Computed values

compound, symmetry, functional, computed minimum direct energy gap [eV], computed E_gap with SO coupling [eV]
Mg₄CdS₅, P3m1, HSE06 hybrid DFT, 3.22, 3.20